1. clean 2×1-reconstructed Si(001) surface containing rebonded SB steps, reaction AsH3(g) → AsH2* + H* (dissociative adsorption) at the two atoms of the upper terrace's last dimer (bare Si and bare Si), 4.73 nm² cell: r2SCAN+rVV10 (remark: not checked against measurements; the steps were kept buckled, though a level form with spins is lower in some methods) adsorption energy before reaction (negative if bound) -0.78 eV, reaction energy (from the separated reactants to the product) -2.38 eV
2. alpha-cristobalite SiO2 (101) surface, single silanol coverage 4.9 /nm², reaction O-H* + SiMe3(OEt) → O-SiMe3* + EtOH (first ligand exchange), 1.63 nm² cell: RPBE//r2SCAN+rVV10 (remark: not checked against measurements) adsorption energy before reaction (negative if bound) 0.04 eV, reaction energy (from the separated reactants to the separated products) -0.04 eV, reaction energy (from the separated reactants to the adsorbed products, before desorption) -0.23 eV, desorption energy of the gaseous product 0.19 eV